First-principles data

clean Si(111)-(2×2) adatom–rest-atom surface, etch step CH3F(g) → CH3 (on 1 Si) + F (on 1 Si) (CH3F breaking its C-F bond), 1.54 nm^2 surface supercell
functional: HSE06-D3(BJ)//r²SCAN+rVV10
remark: not checked against measurements
E_ads of the reactant prior to reaction (more negative = stronger binding): -0.26 eV
E(product) − E(separated reactants): -3.91 eV

β-Si3N4(0001) with 6.0 NH2 and 6.0 NH per nm², reaction N-H* + Zr(OMe)4 → N-Zr(OMe)3* + MeOH (first ligand exchange), 1.50 nm² cell
functional: transition-state theory on HSE06-D3(BJ)//r²SCAN+rVV10 with a ωB97M-V cluster correction
remark: r2SCAN+rVV10 missed its lab check on barriers; the products lie above the transition state
log10 surface reaction rate constant (s⁻¹, from the adsorbed state, 100 °C): 2.0
log10 surface reaction rate constant (s⁻¹, from the adsorbed state, 200 °C): 4.1
log10 surface reaction rate constant (s⁻¹, from the adsorbed state, 300 °C): 5.5
log10 surface reaction rate constant (s⁻¹, from the adsorbed state, 400 °C): 6.5

gallium zinc oxide (amorphous, 1 Ga per 1 Zn), O atom (bonded to 1 Ga and 3 Zn; 3.00 Å from the defect) at an O vacancy with one H 4.0 Å away (charge -1; as H on metal; the missing O was bonded to 2 Ga and 2 Zn; the metals nearest to the vacant site are Ga at 1.3 Å, Zn at 1.8 Å, Zn at 2.1 Å, Zn at 3.2 Å and Zn at 3.4 Å)
functional: r2SCAN meta-GGA
remark: not checked against measurements; a learned potential made the glass; metals trap two of the electrons; without the cell's charged background, about 0.2 eV higher per unit of positive charge; with the core hole its sign may differ
O 1s binding energy shift without final-state effects, relative to the O average in the defect-free film: -0.36 eV
initial-state O 1s core-level binding energy shift relative to the same atom in the defect-free structure: -0.16 eV

amorphous Hf2Si2O5N2, reaction Hf-N + H2 → Hf-H + H-N of one molecule with one Hf-N bond, at one 2.46 Å bond picked as typical, with the attacked Hf bonded to 5 O and 3 N, and the leaving N to 1 Si and 3 Hf at angles of 94°, 94° and 127° to the bond
functional: r²SCAN on r²SCAN+rVV10 geometries
remark: barely checked against measurements; a learned potential made the glass; probably about 0.2 eV too low, to judge by coupled cluster on molecules; the search is unsure in glasses with a metal; a higher saddle may lie on the way
E(TS) − E(free molecule) − E(empty glass): 2.16 eV
barrier height from the molecule's lowest-energy configuration adjacent to the bond: 1.03 eV

amorphous In-Ga oxide (In:Ga = 1:5), Ga atom (bonded to 4 O at 1.82 to 1.94 Å), defect-free, quenched sample 4
functional: HSE06 on r²SCAN geometries
remark: such values missed their lab check; a learned potential made the glass
⁷¹Ga quadrupolar coupling constant C_Q: 17.8 MHz

gas-phase dissociative ionization e⁻ + Zr(OMe)4(SMe2) → Zr(OMe)4 + Me2S⁺ + 2 e⁻
functional: ωB97M-V//ωB97X-D3(BJ)
remark: not checked against measurements
0 K thermochemical limit for the reaction: 8.95 eV

Ge(100)-(2×1), with one Br on each dimer atom, etch step (*Ge)GeBr3 + Cl2(g) → *GeCl + GeBr3Cl(g) (Cl2 breaking the last Ge-Ge back bond; once the site has reacted with 2 Br2), 1.28 nm² cell
functional: HSE06-D3(BJ)//r²SCAN+rVV10
remark: includes the strain of a crowded layer; its k-points omit Γ, so the gap may be too wide
calculated band gap of the thin slab before the reaction step, including surface states: 1.45 eV
vacuum-aligned HOMO level of the starting slab: -6.49 eV
LUMO level of the slab before the etch step (E_vac = 0): -5.04 eV

Si-doped coincidence interface between Ru(0001) and Ti(0001), area per solute 1.01 nm², surface cell ratio 16:13, relative rotation 13.9°, residual Ti strain 2.2% / 2.2%
functional: RPBE
remark: not checked against measurements; an idealized interface, with no sites tried inside the Ti; a lower structure may exist
solute binding energy at the most stable site relative to a substitutional site in bulk Ru, negative if bound: -0.62 eV